First-principles data

Formula & Space group & Case & Functional & Lower local-mode energy ħω_⊥ of sulfur transverse to the path (frozen host) [meV] & Higher vibrational energy ħω of S perpendicular to the migration path (host atoms fixed) [meV] \\
\hline
hexagonal cobalt (Co) & P6$_3$/mmc, hexagonal & S interstitial migration, ferromagnetic phase, highest saddle-point configuration of the 3D diffusion pathway, 9 Co in the first shell of S & RPBE & 65 & 65 \\